| Compound | Theory | Remark | Result |
|---|---|---|---|
| BaGe on GaAs(110) | DFT-r2SCAN | - | interface energy -0.44 J/m² |
| Pm-3n Nb3Te(110) on P-4m2 Si3Ge(112) [diamond structure (110)] | r2SCAN+rVV10 | - | shortest distance across 2.54 Å; interface dipole -1.58 eV |
| 4H-SiC–a-Al0.6Ga0.4O1.29N0.14 interface | r2SCAN with hybrid band edges | a learned potential made the glass; this method failed a lab check: barrier for electrons | electron barrier -0.086 eV |
| Fd-3m Ca2Ta2O7(110) on Pm-3m BaSnO3(110) | r2SCAN+rVV10 | - | work of separation 1.12 J/m²; shortest distance across 1.99 Å; interface dipole 0.02 eV |
| R32 Ni3Se2(10-11)/R3m BaTiO3(11-20) interface | r2SCAN+rVV10 with HSE06 band edges | this method failed a lab check: a barrier's change between two metals on one substrate | electron barrier 0.39 eV; hole barrier 3.27 eV |
| R-3m Sb(0001) on top of I4_1/a CaZnF4(001) | r2SCAN+rVV10 | this method failed a lab check: work of separation | work of separation 0.29 J/m² |
| I4/mmm HfH2(112) on top of F-43m TiCoSb(110) | r2SCAN+rVV10 | - | shortest distance across 2.20 Å; interface dipole -0.87 eV |
| GaAs(100) covered by Zr2Rh | DFT-r2SCAN | - | interface energy -0.44 J/m² |
| SnS2/SnSe heterobilayer | HSE06 with r2SCAN's spin-orbit shift | unreliable, as it has next to no gap | calculated lower sheet's gap 1.510 eV; calculated upper sheet's gap 2.457 eV |
| a-ZrO2/crystalline Cu interface, interfacial oxygen 7 nm⁻² | DFT-r2SCAN | a learned potential made the glass | work function of the parted electrode 5.256 eV; unrelaxed work of separation 2.913 J/m² |
| Pnma Ni2Si(100) on top of I4/mmm Ca2ZnN2(001) | r2SCAN+rVV10 | - | shortest distance across 1.83 Å; interface dipole 3.62 eV |
| P-4m2 AlGaAs2(112) [zincblende (110)] on top of I-42d CuInSe2(110), coincidence cell 2 | r2SCAN+rVV10 | - | work of separation 1.41 J/m²; shortest distance across 2.35 Å; interface dipole -0.01 eV |
| crystalline MgMo on amorphous Al2O3 with 2 O/nm² between them | DFT-r2SCAN | a learned potential made the glass; this method failed its lab check | effective work function 3.514 eV |
| R-3 NiTiO3(10-11) on I4/mmm Ba2HfS4(001) | r2SCAN+rVV10 | - | work of separation 0.98 J/m²; shortest distance across 2.37 Å; interface dipole 1.58 eV |
| ScCu2Ga on AlN(000-1) | DFT-r2SCAN | - | interface energy 1.25 J/m² |
| P63/mcm Hf5Si3(0001) on Fm-3m SrF2(111) | r2SCAN+rVV10 | this method failed a lab check: work of separation | work of separation 0.94 J/m² |